DFT results

We ran SOGGA on the (100) facet of Al2AuBaGe [I4mm, tetragonal] (film 6.6 angstroms in thickness) and found that its workfunction is 3.5 eV. When the (010) facet of MnRu6V5 [Cmmm, orthorhombic] (film 18.9 angstroms in thickness) is calculated with WC (remark: not the ground state), the workfunction is 4.6 eV. When the (001) facet of In5NiPd6 [Immm, orthorhombic] (film 12.9 angstroms in thickness) is calculated with r²SCAN, the workfunction is 4.4 eV. When the (101) facet of FeRh2Ti3 [P4/mmm, tetragonal] (film 8.4 angstroms in thickness) is calculated with HISS, the workfunction is 3.4 eV. We ran HSE12s+SOC on an isolated sheet of ScSe4Te [C2/m, monoclinic] (3L) (remark: doubtful: the cells may differ in a second way, such as a distortion that only some of them made, so their differences needn't come from the stated change) and found that its workfunction is 6.1 eV. We ran HSEsol on the (100) facet of AgGaLa6 [I4/mmm, tetragonal] (film 5.3 angstroms in thickness) and found that its workfunction is 2.9 eV. When the (010) facet of As3BiPd4 [Imm2, orthorhombic] (film 6.0 angstroms in thickness) is calculated with HSE, the workfunction is 5.1 eV. When a (100) thin film of LaMg2Zn2 (thickness ≈ 9 Å, indices referred to the ordered cell) is calculated with GGA-PBEsol, the workfunction is 3.4 eV. We ran HSE on the (100) facet of AlMoSb [I4mm, tetragonal] (film 5.2 angstroms in thickness) and found that its workfunction is 4.3 eV. When a sheet of NbWS2Se2 [C2/m] (1 layer) is calculated with optB88-vdW (remark: doubtful), the workfunction is 5.8 eV. We ran DFT-LDA on the (11-20) surface of Zr2C [R-3m] (8.3 Å film) and found that its workfunction is 3.3 eV. When the (110) surface of Hf4RhCu [P4/mmm] (9.0 Å film) is calculated with r²SCAN, the workfunction is 4.0 eV.